{"compound": "bare W(110)", "system": "reaction Ru(tmm)(CO)3 → C7H5O3Ru* + H* (by C-H scission; Ru(tmm)(CO)3 = tricarbonyl(trimethylenemethane)ruthenium) at a full inhibitor layer of 3-hexyne (bound by hexyne → C6H9* + ½ H2; 3.4 per nm²), 1.48 nm² cell", "method": "r2SCAN+rVV10", "remark": "not checked against measurements; the top may be a constrained point on the way into the layer", "transition-state energy (relative to the separated reactants) [eV]": 2.75, "activation barrier (from the adsorbed state) [eV]": 3.25, "shift of the transition-state energy by the inhibitor (inhibited less uninhibited surface, each at its best site) [eV]": 8.53}
{"compound": "amorphous SiO2 surface bearing 4.1 OH groups per nm²", "system": "reaction O-H* + MoO2Cl2 → O-MoO2Cl* + HCl at a full inhibitor layer of ethanol (bound by EtOH + OH* → C2H5O* + H2O; 3.4 per nm²), surface cell area 1.45 nm²", "method": "rev-vdW-DF2//r2SCAN+rVV10", "remark": "not checked against measurements; one patch of a glass that a learned potential made; the slab has a lower form", "transition-state energy (relative to the separated reactants) [eV]": 0.77, "activation barrier (from the adsorbed state) [eV]": 1.23, "reaction energy (from the separated reactants to the adsorbed products) [eV]": 0.28, "reaction energy (from the separated reactants to the separated products) [eV]": 0.15}